According to MACE-MPA-0+D3(BJ) (machine-learned potential), the point defect Al_Cd (site 2 of 2) in Cd2MgZnTe4 (space group I-4, no. 82) (substitution level 1/8) has a substitution energy of 0.53 eV.

According to PBEsol, the point defect In_Al (site 3 of 5) in NiCuAl5 (space group R3m, no. 160) (substitution level 1/20) has a substitution energy of 0.84 eV.

At the BLYP level, the point defect N_O in anatase TiO2 ((001)-oriented, in-plane biaxial strain of +2.4%, 1 of 20 sites doped) (remark: doubtful: it includes the strain energy of another functional's geometry) shows a substitution energy of 4.74 eV.

According to PET-OMat-S (machine-learned potential), Au substituting for Pd in ZrTi2PdSi4 (space group Pm) (1 in 4) has a substitution energy of 1.34 eV.

According to PBE, the point defect Cl_S in Pb2TeS (space group R-3m, no. 166) (substitution level 1/7) (remark: doubtful: it includes the strain energy of another functional's geometry) has a substitution energy of -0.18 eV.

According to MACE-MPA-0 (machine-learned potential), the point defect Sb_S (next to 3 Re) in SnReS4 (space group P-6m2, no. 187) (substitution level 1/16) (remark: doubtful: it includes the strain energy of another functional's geometry) has a substitution energy of 0.81 eV.

According to PBE, the point defect Mg_Mn (site 2 of 2) in Li2Mn3NbO8 (space group C2/m, no. 12) (substitution level 1/6) has a substitution energy of -2.27 eV.

At the r²SCAN level, the point defect Si_P in In3P2As (space group P-3m1, no. 164) (substitution level 1/8) shows a substitution energy of 1.28 eV.